1. surface reaction N₂H₄(ads) → 2 NH₂(ads) on Mo(110) with 2.3 preadsorbed Cp ligands per nm², A = 1.75 nm²: RPBE//rev-vdW-DF2 (remark: any barrier to entering the layer is left out) TS energy vs. gas-phase reactant 0.07 eV
2. 2H-molybdenum disulfide, Mo-site C (CMo): DD-RSH-CAM most positive stable charge 0.00 e, minimum stable charge state -2 e